Task: estimate the r2SCAN+rVV10 result for non-crystalline Ge39Si11S50 (at.%) (remark: a learned potential made the glass).
Answer: mean Z*_Ge 1.54 e, mean Z*_S -1.80 e and mean Z*_Si 2.70 e